Computed values

monoclinic HfO2(010) between W(110) electrodes with 5.6 more O per nm², Hf atom (bonded to 6 O at 1.96 to 2.61 Å; 2.8 Å from the defect's centre; 2.8 Å into the monoclinic HfO2(010) from the electrode's outer plane) at an O vacancy (3.9 Å into the monoclinic HfO2(010) from the electrode's outer plane) in a stack by LAK ΔSCF on r²SCAN geometries (remark: atoms' shifts narrowly missed their lab check; one small model of the interface; includes a wider rearrangement of the stack; a final state screened by an electron from the metal, up to 1 eV under the poorly screened one; the oxide's binding energies are probably too high) => Fermi-referenced Hf 4f binding energy of the solid minus the vacuum-referenced value for HfF4 gas -9.28 eV